Relaxed structures from a DFT study of these cases:
- bis(ethylcyclopentadienyl)ruthenium adsorbed on a full inhibitor layer of butanethiol (bound by BuSH → C4H9S* + ½ H2; 6.5 per nm²) on bare NiAl(110)
- the reaction Ru(EtCp)2 → C14H17Ru* + H* (by C-H scission; Ru(EtCp)2 = bis(ethylcyclopentadienyl)ruthenium) at a full inhibitor layer of butanethiol (bound by BuSH → C4H9S* + ½ H2; 6.5 per nm²) on bare NiAl(110)
- the reaction [C4H9S]* + Ru(EtCp)2 → EtCp* + [C4H9S]Ru(EtCp) (Ru(EtCp)2 = bis(ethylcyclopentadienyl)ruthenium) at a full inhibitor layer of butanethiol (bound by BuSH → C4H9S* + ½ H2; 6.5 per nm²) on bare NiAl(110)
- bis(ethylcyclopentadienyl)ruthenium adsorbed on a full inhibitor layer of butanethiol (bound by BuSH → C4H9S* + ½ H2; 6.5 per nm²), less one molecule per cell, on bare NiAl(110)
- the reaction Ru(EtCp)2 → C14H17Ru* + H* (by C-H scission; Ru(EtCp)2 = bis(ethylcyclopentadienyl)ruthenium) at a full inhibitor layer of butanethiol (bound by BuSH → C4H9S* + ½ H2; 6.5 per nm²), less one molecule per cell, on bare NiAl(110)
- the reaction [C4H9S]* + Ru(EtCp)2 → EtCp* + [C4H9S]Ru(EtCp) (Ru(EtCp)2 = bis(ethylcyclopentadienyl)ruthenium) at a full inhibitor layer of butanethiol (bound by BuSH → C4H9S* + ½ H2; 6.5 per nm²), less one molecule per cell, on bare NiAl(110)

They can include metastable forms and reference structures, such as a clean host or a free molecule. Learned potentials proposed many of the starting structures, and made any amorphous part.

A slab (Al32C34H63Ni32RuS5), relaxed in r2SCAN+rVV10 with the first 32 atoms held:
167
Lattice="11.4299 0 0 -5.7149 8.0822 0 0 0 32.5" pbc="T T F"
Al 1.429 0 6
Al 4.286 0 6
Al 7.144 0 6
Al 10.001 0 6
Ni 0 2.021 6
Ni 2.857 2.021 6
Ni 5.715 2.021 6
Ni 8.572 2.021 6
Al -1.429 4.041 6
Al 1.429 4.041 6
Al 4.286 4.041 6
Al 7.144 4.041 6
Ni -2.857 6.062 6
Ni 0 6.062 6
Ni 2.857 6.062 6
Ni 5.715 6.062 6
Ni 0 0 8.021
Ni 2.857 0 8.021
Ni 5.715 0 8.021
Ni 8.572 0 8.021
Al -1.429 2.021 8.021
Al 1.429 2.021 8.021
Al 4.286 2.021 8.021
Al 7.144 2.021 8.021
Ni -2.857 4.041 8.021
Ni 0 4.041 8.021
Ni 2.858 4.041 8.021
Ni 5.715 4.041 8.021
Al -4.286 6.062 8.021
Al -1.429 6.062 8.021
Al 1.429 6.062 8.021
Al 4.286 6.062 8.021
Al 1.422 0.007 10.013
Al 4.296 0.023 9.985
Al 7.179 0.041 9.966
Ni 2.81 2.03 10.038
Ni 5.792 2.064 10.029
Al 1.364 4.017 10.005
Al 4.291 4.047 9.963
Al 7.194 4.073 10.044
Ni 5.696 6.047 10.036
Al 4.254 8.076 10.01
Al -1.418 4.059 10.07
Ni 2.825 6.043 10.079
Ni -2.84 6.088 10.112
Ni 0.029 6.074 10.082
Ni -0.086 1.996 10.17
Ni 8.647 2.049 10.25
Ni 2.843 3.984 11.805
Ni 5.779 0.011 11.858
Ni 2.905 0.055 11.935
Al 4.344 2.007 11.93
Ni 5.663 4.048 11.928
Ni 5.662 8.035 11.911
Ni 2.824 8.014 11.957
Al 1.357 1.973 12.103
Al 7.135 2.195 12.119
Ni 0.013 3.927 12.058
Ni -2.798 4.061 12.074
Al 1.433 6.028 12.102
Al -1.388 6.146 12.087
Al 4.277 6.122 12.116
Al 7.106 6.112 12.062
Al 10.018 1.854 12.757
H 5.81 7.193 13.197
S 7.052 0.457 13.607
S 2.725 1.356 13.843
S 4.549 4.513 13.777
S -2.767 5.439 13.891
S 0.52 5.031 13.978
H 1.024 0.009 14.777
C 9.845 1.699 14.848
H -0.534 7.689 14.792
H 8.878 2.192 14.99
H 6.176 5.868 14.964
C 6.092 0.104 15.13
C 1.928 0.446 15.206
H -0.834 2.409 15.214
H 2.183 3.72 15.176
H 6.409 4.124 15.158
C 5.67 4.925 15.177
H 2.466 5.456 15.291
H 3.575 7.718 15.296
H 5.232 2.059 15.38
C 1.701 4.681 15.353
H -3.101 7.72 15.436
H -1.463 4.22 15.45
C -2.415 4.727 15.574
H 0.978 7.471 15.691
C 9.86 0.449 15.765
H 8.248 3.979 15.772
H 10.876 0.067 15.867
C 5.784 1.32 15.971
H 0.787 1.953 16.23
H 6.708 1.786 16.328
C 1.669 1.336 16.407
H -1.568 6.488 16.435
H 2.51 2.026 16.516
H 4.229 4.13 16.537
C 4.94 4.958 16.496
H 4.361 5.882 16.58
H 3.989 0.473 16.723
H 0.217 3.949 16.721
C 0.966 4.745 16.682
H 0.408 5.686 16.741
C -2.365 5.778 16.662
H -3.298 6.335 16.653
C 9.223 0.711 17.134
C 4.935 0.818 17.132
H 2.196 7.023 17.428
H -0.299 8.009 17.544
H -1.522 2.758 17.625
H 6.477 3.92 17.562
H 6.654 5.661 17.553
H -5.065 7.962 17.648
C 1.523 0.543 17.698
C 5.922 4.859 17.653
C 2.48 8.012 17.742
C 9.238 1.945 17.844
H 2.722 5.316 17.8
H -3.319 7.985 17.801
H 4.019 2.612 17.89
H 2.337 3.633 17.882
C 1.888 4.623 17.889
H -1.195 4.686 18.091
C -2.161 5.184 18.055
C 4.671 1.815 18.238
H -2.91 4.412 18.208
H 5.588 2.279 18.586
C 7.48 0.723 18.69
C 8.122 2 18.742
C 1.41 1.41 18.935
H 0.452 1.928 18.961
H 2.209 2.142 18.99
C 5.268 4.992 19.012
H 4.187 1.338 19.094
H 4.768 5.96 19.068
H -1.566 7.018 19.086
H 4.522 4.219 19.197
C 1.198 4.869 19.221
C -2.239 6.168 19.217
H 6.61 0.422 19.251
H 0.767 5.874 19.256
H -3.25 6.562 19.345
H 7.819 2.839 19.352
H 0.394 4.153 19.406
Ru 9.354 0.508 19.597
H 1.481 0.8 19.834
H 6.007 4.943 19.819
H 1.909 4.786 20.047
H -1.96 5.669 20.149
H 6.112 7.238 20.597
C 5.194 7.708 20.907
H 3.752 5.99 20.982
C 3.945 7.043 21.116
C -0.704 1.003 21.239
H 0.044 1.778 21.212
H 1.163 6.925 21.372
C 9.372 1.178 21.648
C 2.987 7.998 21.575
H 6.681 0.525 21.837
H 8.916 2.111 21.949
C 1.582 7.717 21.999
C 1.511 7.301 23.47
H 2.1 6.399 23.644
H 0.482 7.1 23.771
H 7.623 0.004 24.115
